| compound | theory | result |
|---|---|---|
| Sr3Ti2O7(001) [I4/mmm] on HfS3(001) [P21/m] | r2SCAN+rVV10 with HSE06 band edges | valence band discontinuity ΔEv (positive if higher in Sr3Ti2O7) 1.00 eV; conduction band discontinuity ΔEc (positive if higher in Sr3Ti2O7) 2.52 eV |
| Cu2GeS3(010) [Cc] on BaZrO3(110) [Pm-3m], coincidence cell 2 | r2SCAN+rVV10 with HSE06 band edges | valence band discontinuity ΔEv (positive if higher in Cu2GeS3) 1.78 eV; conduction band discontinuity ΔEc (positive if higher in Cu2GeS3) -1.67 eV |